[DFT-PBEsol] F6MoSr [P312, trigonal]: lowest optical phonon at the zone centre (negative if imaginary) = 42.04 cm⁻¹
[DFT (LDA)] GaB2P3 [P3m1]: volume = 13.8 Å³ per atom
[DFT-PBEsol] PbS4Sr2 [P2_1/m, monoclinic] (remark: without LO-TO splitting): highest zone-center phonon frequency = 341 cm⁻¹
[DFT-HSE06] AlMgZn [Imma, orthorhombic]: volume = 17.9 Å³ per atom
[GW (G0W0 from PBEsol)] NaPSr [P-62m, hexagonal], cell parameters taken from NaBaP: calculated smallest direct gap = 1.644 eV
[DFT-PBEsol] GdLuO4 [Cm, monoclinic]: calculated band gap = 2.95 eV
[DFT-r2SCAN] Ge4TaV [C2/m, monoclinic], 5 GPa: volume = 14.9 Å³ per atom
[DFT (LDA)] Cd2MgSe6Zn3 [P1, triclinic] (remark: doubtful: it includes the strain energy of another functional's geometry): formation energy = -0.64 eV per atom